Task: estimate the LAK on r2SCAN geometries result for a Zn atom (bonded to 4 O; 3.61 Å from the defect) at interstitial H (charge -1; as a hydroxyl; nearest metals Zn at 2.3 Å, Zn at 2.4 Å, Zn at 2.4 Å, In at 2.7 Å and Zn at 2.8 Å) in amorphous InZnO_x (In/Zn = 1/3) (remark: such values missed their lab check; a learned potential made the glass; it may ionize in a larger cell; metals trap two of the electrons, and in HSE06 such forms are almost never as stable as charge +1; includes a lasting rearrangement of the glass).
Answer: C_Q (e²qQ/h) of ⁶⁷Zn -16.8 MHz

Task: estimate the LAK on r2SCAN geometries result for a Zn atom (bonded to 4 O at 1.92 to 2.05 Å) (the higher in coupling of 2 such) in amorphous GaZnO_x (Ga/Zn = 1/5) (pristine structure from quench run 6) (remark: such values missed their lab check; a learned potential made the glass).
Answer: C_Q (e²qQ/h) of ⁶⁷Zn 20.2 MHz

Q: What does r²SCAN give for a Zn atom (bonded to 4 O; 3.54 Å from the defect) at an O vacancy (charge 0; the missing O was bonded to 1 In and 3 Zn; nearest metals Zn at 1.7 Å, Zn at 1.9 Å, Zn at 2.0 Å, In at 2.6 Å and Zn at 3.1 Å) in amorphous InZnO_x (In/Zn = 1/5) (remark: such values missed their lab check; a learned potential made the glass; it may ionize in a larger cell)?
A: The C_Q (e²qQ/h) of ⁶⁷Zn is 23.6 MHz and the quadrupole asymmetry parameter η is 0.63.

Task: estimate the HSE06 on r2SCAN geometries result for a Zn atom (bonded to 3 O and 1 H; to 4 O without the defect; 1.70 Å from the defect) at interstitial H (charge -1; as H on metal; nearest metals Zn at 1.7 Å, Zn at 1.7 Å, Zn at 2.6 Å, Ga at 2.7 Å and Zn at 2.7 Å) in amorphous GaZnO_x (Ga/Zn = 1/2) (remark: such values missed their lab check; a learned potential made the glass; usually not the lowest form at this charge).
Answer: C_Q (e²qQ/h) of ⁶⁷Zn 19.1 MHz

Task: estimate the LAK on r2SCAN geometries result for a Zn atom (bonded to 4 O; 2.41 Å from the defect) at interstitial H (charge -1; as a hydroxyl; nearest metals Zn at 2.4 Å, Zn at 2.4 Å, Zn at 2.5 Å, Zn at 2.6 Å and Ga at 2.7 Å) in amorphous GaZnO_x (Ga/Zn = 1/1) (remark: such values missed their lab check; a learned potential made the glass; metals trap two of the electrons; includes a lasting rearrangement of the glass; the sign means little, as η is near 1).
Answer: C_Q (e²qQ/h) of ⁶⁷Zn 15.7 MHz

Task: estimate the r2SCAN with semicore states result for a Zn atom (bonded to 4 O at 1.90 to 2.04 Å) in amorphous In-Ga-Zn oxide (In:Ga:Zn = 2:1:3) (defect-free, quenched sample 3) (remark: such values missed their lab check; a learned potential made the glass).
Answer: C_Q (e²qQ/h) of ⁶⁷Zn 23.4 MHz